Simulation summary

Compound	Case	Functional	Remark	Bond cleavage energy at 0 K [eV]
cleavage of the HfOF–F bond in gas-phase HfOF2	-	PBE0-D3(BJ)//ωB97X-D3(BJ)	not checked against measurements	6.15
cleavage of the GeH(NH3)–H bond in gas-phase GeH2(NH3)	-	r²SCAN-D4//ωB97X-D3(BJ)	not checked against measurements	2.93
the gas-phase dissociation CHFCl2 → CFCl2 + H	-	r²SCAN-D4//ωB97X-D3(BJ)	not checked against measurements	3.87
cleavage of the SnCl2(OCH2CF3)–Cl bond in gas-phase SnCl3(OCH2CF3)	-	r²SCAN-D4//ωB97X-D3(BJ)	not checked against measurements	3.43
gas-phase dissociation BMe2(CH2tBu) → BMe2 + CH2tBu	-	B2GP-PLYP-D3(BJ)//ωB97X-D3(BJ)	not checked against measurements	4.15
gas-phase dissociation GaBr3(thf) → GaBr3 + THF	thf: tetrahydrofuran	ωB97M-V//ωB97X-D3(BJ)	not checked against measurements	1.16
gas-phase dissociation InCl(NMe2) → In(NMe2) + Cl	-	CCSD(T)//ωB97X-D3(BJ)	not checked against measurements	2.32
the gas-phase dissociation InMe2(GeH3) → InMe(GeH3) + CH3	-	CCSD(T)//ωB97X-D3(BJ)	not checked against measurements	2.67
gas-phase dissociation GeMe(OH)2 → Ge(OH)2 + CH3	-	PBE0-D3(BJ)//ωB97X-D3(BJ)	not checked against measurements	1.06
the gas-phase dissociation allyl → CH2CHCH + H	parent molecule: allyl radical	r²SCAN-D4//ωB97X-D3(BJ)	not checked against measurements	4.48
the gas-phase dissociation GaFBr → GaF + Br	-	PBE0-D3(BJ)//ωB97X-D3(BJ)	not checked against measurements	1.45
HfF2(NH2) → HfF2 + NH2 (gas phase)	-	ωB97M-V//ωB97X-D3(BJ)	not checked against measurements; the spin-orbit correction may lower a closed shell slightly too much	4.31
reaction S2F2(g) → 2 SF(g)	parent molecule: disulfur difluoride	CCSD(T)//ωB97X-D3(BJ)	not checked against measurements	3.25
gas-phase dissociation CH2=C=O → CHCO + H	parent molecule: ketene	r²SCAN-D4//ωB97X-D3(BJ)	not checked against measurements	4.30
cleavage of the PtS–S bond in gas-phase PtS2	-	r²SCAN-D4//ωB97X-D3(BJ)	not checked against measurements	3.82
gas-phase dissociation Si(NH2)(OMe)3 → Si(OMe)3 + NH2	-	ωB97M-V//ωB97X-D3(BJ)	not checked against measurements	5.01